With r²SCAN+rVV10, we obtain for zinc blende Ga0.75Sc0.25N with Lu on 8.33% of the cation sites (stress-free, one quasi-random Ga32Sc12Lu4N48 cell) (remark: not checked against measurements) an energy relative to the wurtzite phase of 68.4 meV per formula unit.
With HSE06 ΔSCF on r²SCAN geometries, we obtain for Sb on Y's site in cubic Y2O3 (space group Ia-3) (charge -2, on the Y site with 6 O at 2.25 to 2.33 Å, atom: O with 3 Y at 2.12 to 2.22 Å, 3.4 Å from the defect) (remark: such values missed their lab check) a core-level O 1s binding-energy shift (relative to the perfect crystal) of -1.37 eV.
With r2SCAN meta-GGA, we obtain for off-center O on Rh's site in Rh₂Si (space group Pnma, no. 62) (Rh site, Wyckoff 4c, nearest neighbor Si, dNN = 2.47 Å) (remark: another form has nearly the same energy) a relaxation volume (192-site supercell) of 0.8 Å³, a distance from the defect atom to the nearest Si atom of 1.74 Å, a displacement of the O defect atom from the center of its site of 1.17 Å and a Bader charge of the O defect atom of -1.50 e.
With transition-state theory on r²SCAN+rVV10, we obtain for the reaction O-H* + O-Si(SiCl3)Cl2* → (O)2Si(SiCl3)Cl* + HCl (later ligand exchange; following O-H* + Si2Cl6 → O-Si(SiCl3)Cl2* + HCl; the grafted Si is bonded to one O of the surface; SiCl3 = trichlorosilyl) on amorphous SiO₂ with 4.1 OH groups per square nanometer (1.45 nm² surface cell) (remark: this method missed its lab check on barriers; may be largely strain; one patch of a glass that a learned potential made) a log10 of the rate constant of crossing the barrier in s⁻¹ (100 °C) of -9.9, a log10 of the rate constant of crossing the barrier in s⁻¹ (200 °C) of -5.4, a log10 of the rate constant of crossing the barrier in s⁻¹ (300 °C) of -2.4 and a log10 of the rate constant of crossing the barrier in s⁻¹ (400 °C) of -0.3.
Calculations on Al on Ga's site next to N on O's site in InGaZnO4 (space group P2/m) (Ga and Zn ordered in rows, charge +2, spin 1/2, on the O site with 2 Ga and 2 Zn at a mean 1.99 Å, about Cs symmetry, nucleus: O with 2 Ga at 1.86 to 1.93 Å and 1 Zn at 2.06 Å, 3.09 Å from the atom with the most spin, mean of 2 alike) with PBEsol on HSE06 geometries yield an isotropic ¹⁷O hyperfine coupling a of -4.43 MHz, an axial ¹⁷O hyperfine coupling b (A∥ = a + 2b) of -2.75 MHz, a quadrupole coupling eQVzz/h of ¹⁷O of 3.80 MHz and a net spin on the atom (in its Voronoi cell) of 0.016 electrons.
With RPBE//rev-vdW-DF2, we obtain for atomic H adsorbed on Al-terminated θ-CuAl2(001) precovered with 5.5 Cl per nm² (1.46 nm² cell) (remark: the same calculation in rev-vdW-DF2 missed its lab check on clean surfaces) a formation energy (against H2(g)) of 0.12 eV and a change in adsorption energy from the clean surface (positive if weaker) of 0.15 eV.
Calculations on a capacitor stack at 0 V (film: wurtzite AlN (0001), both electrodes: Ti-terminated TiB₂ (0001)) (8 cation layers thick, AlB₂-type TiB₂ strained to match the film, abrupt interfaces, single domain) with PBEsol with a finer k-mesh on r²SCAN+rVV10 geometries (remark: the same calculation in r2SCAN+rVV10 missed its lab check; includes any change in the interface's bonding) yield a change in the electron barrier on polarization switching (pointing away from the electrode minus toward it) of -1.88 eV.
Calculations on a peroxide defect formed by hole self-trapping (charge state +2) in a-In₂O₃ (location: within a few Å of O (VBM site), original bonds: In 2.09 Å, In 2.15 Å, In 2.25 Å, Fermi level: CBM, reference: defect-free film) with r2SCAN meta-GGA (remark: a learned potential made the glass; not checked against measurements, and a related check on crystals missed; one site in one model) yield a formation energy (charge +2) of 1.73 eV.
Calculations on interstitial B segregated to the NiAl(110)/α-quartz SiO₂(0001) interface with O termination of the SiO₂ (solute coverage 1 atom per 1.74 nm², 15:8 coincidence cell, 30° rotation, SiO₂ strained 2.9% and 0.8%) with r2SCAN meta-GGA (remark: not checked against measurements; an idealized interface, with no sites tried inside the SiO2; the partner has distorted; the fracture surfaces are metastable; the conductor would break within itself first; the bare oxygen-rich face may have a lower form) yield a free-surface segregation energy from an interstitial site in bulk NiAl (negative if bound) (solute on the NiAl fracture surface) of -3.05 eV.
With HSE06 hybrid DFT, we obtain for polar orthorhombic (Pca21) HfO2 with Sn on 6.25% of the cation sites and uncompensated vacancies on 1.56% of the O sites (stress-free, one quasi-random Hf30Sn2O63 cell, single domain, axis 1 the long one and 3 along the polarization as counted from fluorite) (remark: not checked against measurements) a piezoelectric constant d33 of -1.7 pm/V, a piezoelectric constant d31 of -6.3 pm/V, a piezoelectric constant d32 of -1.7 pm/V, a piezoelectric constant d15 of -5.3 pm/V, a piezoelectric constant d24 of 5.1 pm/V and a piezoelectric constant d33,f of a clamped film (along c) of -3.50 pm/V.
With r2SCAN meta-GGA, we obtain for interstitial O in a non-crystalline In-Ga-Zn mixed oxide (In:Ga:Zn = 10:1:1 by moles of metal) (avg. over sites) (remark: a learned potential made the glass; not checked against measurements, and a related check on crystals missed) a transition level above valence band (0/-2) of 0.56 eV.
Calculations on HF on the bare (010) surface of orthorhombic NiSi (Pnma, b the shortest lattice parameter) (undissociated, 0.89 molecules/nm²) with r²SCAN+rVV10 (remark: not checked against measurements; the thin slab distorts; the surface is metastable, as it has a lower form; at best metastable, as a reacted form is lower in r2SCAN+rVV10) yield an adsorption energy (negative if bound) of -0.36 eV.
Calculations on a 4-atom Mo cluster on bare cubic TaN(100), distorted with DFT (PBEsol) (remark: a soft, vacancy-free slab, unlike the real crystal; the same calculation in r2SCAN+rVV10 missed its lab check; reactions weren't searched for, so a lower one may exist) yield an energy of a form that breaks surface bonds, relative to the lowest intact form of -0.50 eV.
With transition-state theory with Eckart tunneling on PBE0-D3(BJ)//ωB97X-D3(BJ), we obtain for the vapor-phase conversion of SiHCl₃ and Al(C₂H₅)₃ into SiCl₃CH₂CH₃ and AlH(C₂H₅)₂ by exchange of ligands (remark: not checked against measurements) a log10 of the rate constant in cm³ molecule⁻¹ s⁻¹ (100 °C, high-pressure limit) of -24.8, a log10 of the rate constant in cm³ molecule⁻¹ s⁻¹ (200 °C, high-pressure limit) of -23.0, a log10 of the rate constant in cm³ molecule⁻¹ s⁻¹ (300 °C, high-pressure limit) of -21.8 and a log10 of the rate constant in cm³ molecule⁻¹ s⁻¹ (400 °C, high-pressure limit) of -20.9.
With ωB97M-V//PBE0-D3(BJ), we obtain for the gas-phase reaction [B(OiPr)3]2 → 2 B(OiPr)3 (remark: not checked against measurements; the dimer is a loose pair) a dissociation enthalpy at 298 K of 33.2 kJ/mol, a Gibbs energy of reaction at 298 K and 1 bar of -24 kJ/mol, a Gibbs energy of reaction at 500 K and 1 bar of -67 kJ/mol and a Gibbs energy of reaction at 700 K and 1 bar of -110 kJ/mol.
Calculations on an In atom (bonded to 5 O; to 6 O without the defect; 3.45 Å from the defect) at interstitial H (charge +1; as a hydroxyl; nearest metals Zn at 2.3 Å, Zn at 2.6 Å, In at 2.6 Å, In at 2.6 Å and Ga at 2.8 Å) in amorphous In-Ga-Zn oxide (In:Ga:Zn = 5:1:3) with LAK on r²SCAN geometries (remark: such values missed their lab check, which had only other elements; a learned potential made the glass) yield a quadrupole coupling C_Q of ¹¹⁵In of 138 MHz.
Calculations on a pair made of an O self-interstitial and a W-for-Hf substitution (Oᵢ–W_Hf) in monoclinic HfO₂ (ground-state configuration in each charge state) with r2SCAN meta-GGA (remark: not checked against measurements) yield a transition level above valence band (0/-1) of 2.71 eV, a pressure coefficient of the transition level's height above the valence band (0/-1) of 10 meV/GPa and a pressure coefficient of the transition level's depth below the conduction band (0/-1) of -5 meV/GPa.
Calculations on an In atom (neighbours O at 2.04, 2.07, 2.14 and 2.14 Å; H at 2.43 Å; nearest metal Ga at 3.25 Å; 2.43 Å from the defect) at interstitial H (charge 0; as H on metal; nearest metals Ga at 1.9 Å, In at 2.4 Å, In at 2.5 Å, In at 2.6 Å and Ga at 2.9 Å) in amorphous indium gallium zinc oxide with an atomic ratio of In:Ga:Zn = 3:2:1 with r2SCAN meta-GGA (remark: a learned potential made the glass; this method's Ga and In couplings were 30 to 70% too small in two measured radicals; the isotropic part lacks core polarization; this form is never the stable one in HSE06) yield an isotropic ¹¹⁵In hyperfine coupling of -131 MHz, a principal ¹¹⁵In hyperfine value (smallest in size) of -130 MHz, a principal ¹¹⁵In hyperfine value (middle in size) of -131 MHz and a principal ¹¹⁵In hyperfine value (largest in size) of -132 MHz.
With RPBE//r²SCAN+rVV10, we obtain for the etch step *WOF2 + *F → WOF3(g) (the W is an adatom, and takes F from the terrace) on W(110) with 3.5×10¹⁴ F/cm² on its terrace (1.13 nm² surface cell) (remark: not checked against measurements; a higher saddle may lie on the way) an activation barrier of 0.64 eV and a reverse barrier (from the adsorbed products) of 0.81 eV.
With r²SCAN on PBEsol geometries, we obtain for randomly placed interstitial H atoms in NiAl (space group Pm3̄m, no. 221) (concentration of 11.8 per 100 host sites) a density of states at the Fermi level of 0.30 states/(eV atom).
With ωB97M-V//ωB97X-D3(BJ), we obtain for gaseous P(OEt) (name: ethoxophosphorus) (remark: the singlet is spin-contaminated, so the true gap is probably about twice this) an electronic energy of the singlet relative to the triplet of 0.27 eV.
Calculations on a Fe-for-Ti substitution (FeTi) in anatase TiO₂ (ground-state configuration in each charge state) with r2SCAN meta-GGA (remark: the supercell may bias an open shell's anisotropy; not checked against measurements) yield a slope of the formation energy with tensile biaxial strain in the (001) plane (charge -1, Fermi level at the valence band top) of -54 meV/% and a slope of the formation energy with tensile strain under uniaxial stress along [100] (charge -1, Fermi level at the valence band top) of -22 meV/%.
Calculations on a W-for-Ti substitution (WTi) in antiferrodistortive SrTiO₃ (charge state +2) with r2SCAN meta-GGA (remark: such values missed their lab check) yield an initial-state O 1s binding-energy shift from the perfect crystal (mean over 6 atoms 1.9 Å from the defect's centre) of 0.64 eV and an initial-state O 1s binding-energy shift from the perfect crystal (mean over 2 atoms 4.3 Å from the defect's centre) of 0.09 eV.
With PBE0-D3(BJ), we obtain for the gas-phase reaction GaCl3(C2H4) → GaCl3 + C2H4 (remark: this method missed its lab check) a bond dissociation enthalpy at 298 K of 46.4 kJ/mol and a reaction entropy at 298 K and 1 bar of 130 J/(mol K).
Calculations on interstitial H at the Lomer edge dislocation in Si (space group Fd3̄m, no. 227) (Burgers vector 1/2⟨110⟩, line along ⟨110⟩, glide plane (001), core structure: 5/7 ring, one defect per 15.4 Å of line) with HSE06 on r²SCAN geometries (remark: the same calculation in r2SCAN missed its lab check; the crystal between the cell's cores is strongly sheared) yield a binding energy to the dislocation (positive if they attract, Fermi level 0.23 eV above the valence band) of 0.62 eV and a binding energy to the dislocation (positive if they attract, Fermi level 0.93 eV above the valence band) of 0.86 eV.
With PBEsol on rescaled r²SCAN geometries, we obtain for I in an interstitial position (Iᵢ) in Rh (space group Fm3̄m, no. 225) (minimum-energy configuration, I uptake from I2 gas) (remark: not checked against measurements; the small cell strains the interstitial, raising its energy) a solution energy (without zero-point energy) of 8.57 eV and a solution energy (with zero-point energy from r2SCAN) of 8.61 eV.
Calculations on gaseous TaI (name: tantalum monoiodide) with ωB97X-D3(BJ) (remark: a ground state's spin is unsure) yield a Hirshfeld charge on the Ta atom of 0.18 e, a Hirshfeld charge on the I atom of -0.18 e, a Hirshfeld spin population on the Ta atom of 3.87 and a Hirshfeld spin population on the I atom of 0.13.
With PBE0-D3(BJ)//ωB97X-D3(BJ), we obtain for the SnCl₂ + F channel of gas-phase SnFCl₂ dissociation (remark: not checked against measurements) a bond dissociation energy at 0 K of 2.84 eV.
With DFT (PBEsol), we obtain for a 3-atom Sn cluster on bare GaN(10-10) (unreacted with the surface) (remark: the same calculation in r2SCAN+rVV10 missed its lab check) an energy of the heaped or upright form less the flat-lying form of 1.25 eV.
With HSE06 hybrid DFT, we obtain for isolated Ti adatom on an unsupported GaS monolayer (remark: such sites, shapes and spins missed their lab check) a Bader charge of the Ti atom (charge -2) of 1.45 e.
With PW6B95-D3(BJ)//ωB97X-D3(BJ), we obtain for the reactant complex of the gas-phase protolysis MoCp(CO)2(NO) + HCOOH → Mo(HCOO)(CO)2(NO) + CpH (singlet) (remark: not checked against measurements) an enthalpy at 298 K relative to the separated reactants of -25.0 kJ/mol.
Calculations on the ionizing electron–W(CO)₂(NH₃) collision in the gas phase that yields the W(CO)(NH₃) cation, a neutral CO fragment and 2 free electrons with ωB97M-V//ωB97X-D3(BJ) (remark: not checked against measurements) yield a thermochemical threshold energy at 0 K of 7.71 eV.